First-principles data

Within r2SCANh, Ag15 Al16 Br1 S8 Se24 (P1) is found to have a computed energy band gap of 2.5 eV.

Within HSE06, Lu4 O9 Sr3 (R32) is found to have a computed energy band gap of 4.7 eV.

chalcopyrite InGaP2 (I-42d) was studied in DD-RSH-CAM with spin-orbit coupling, where its computed energy band gap equals 2.0 eV. As measured, InGaP2 (phase not stated) has a band gap of 1.8 eV.

Within r2SCAN, ErNi4Ir (P6/mmm) (remark: 4f levels left out) is found to have a computed energy band gap of 0.0 eV.

Within HSE06, Ba1 Lu2 S4 (Pnma) is found to have a computed energy band gap of 2.6 eV.

Na2 O7 W2 (Cmce) was studied in G0W0 with spin-orbit coupling, where its computed energy band gap equals 6.2 eV.

Within DD-RSH-CAM, LiCa6Mg4ScS12 (C2) is found to have a computed energy band gap of 4.0 eV.

Within HSE06, Cu3VSe4 (I-42m) is found to have a computed energy band gap of 0.6 eV.

Within HSE06+D3, beta-SnS is found to have a computed energy band gap of 0.3 eV. In experiments on SnS (Pnma), the band gap is 1.08 eV (300 K, optical absorption).

Within r2SCAN+U+rVV10, Cu1 Ni1 O10 Se3 Te1 (P1) is found to have a computed energy band gap of 2.2 eV.

Within r2SCAN+rVV10, Bi2CuHf4S11Cl (P21/m) is found to have a computed energy band gap of 0.6 eV.

CsAg2I3 (Pnma) was studied in HSE06, where its computed energy band gap equals 3.4 eV.

ordered MgTe0.08S0.92 (Immm) was studied in r2SCAN, where its computed energy band gap equals 2.2 eV.

Within r2SCAN+rVV10, Ba2 Be1 Ca1 O4 (P2_1/c) is found to have a computed energy band gap of 3.5 eV.

As1 Ca4 Hf1 S23 Sc7 Zr4 (P1) was studied in DD-r2SCANH with spin-orbit coupling, where its computed energy band gap equals 2.1 eV.

Within HSE06, F30 In4 Li2 Na1 Rh5 (P-3) is found to have a computed energy band gap of 3.1 eV.

F6 N1 O2 Sb1 (Cmmm) was studied in HSE06, where its computed energy band gap equals 6.0 eV.

Within HSE06, Ge1 O16 Sn3 W4 (R3) is found to have a computed energy band gap of 4.8 eV.

Within r2SCAN, Cd1 I4 In1 Li1 (Pnma) is found to have a computed energy band gap of 2.1 eV.

Within DD-r2SCANH with spin-orbit coupling, O3 Zn1 Zr1 (R3c) is found to have a computed energy band gap of 6.4 eV.

Within HSE06, αII-VO(PO4) is found to have a computed energy band gap of 3.7 eV.

Cs2TiTe3 (C2/m) was studied in HSE06, where its computed energy band gap equals 1.4 eV.

Within HSE06, MgZn6O7 (R3) is found to have a computed energy band gap of 2.7 eV.

Within PBEsol, C10 Ca1 Th1 Y6 (Pm) is found to have a computed energy band gap of 0.0 eV.